Computed values

Hf at the Sr position (Hf$_{Sr}$) (14-fold site) in Sr$_3$Pd [Cmcm, no. 63] (1 in 18) was studied in r²SCAN+SOC (remark: doubtful: it includes the strain energy of another functional's geometry), where its substitution energy equals 1.9 eV.
Ag substituting for Ru in RuCoCuAl [F-43m] (1 in 8) was studied in AM05 (remark: doubtful: it includes the strain energy of another functional's geometry), where its substitution energy equals 0.1 eV.
Within HSE06, Ge at the Ta position (Ge$_{Ta}$) in TaVO$_5$ [Pnma, no. 62] (1 in 4) (remark: doubtful: it includes the strain energy of another functional's geometry) is found to have a substitution energy of 8.0 eV.
Within HSE06, Nb at the Mn position (Nb$_{Mn}$) in Cu3Au-type MnPt$_3$ (1 in 8) (remark: doubtful) is found to have a substitution energy of -1.5 eV.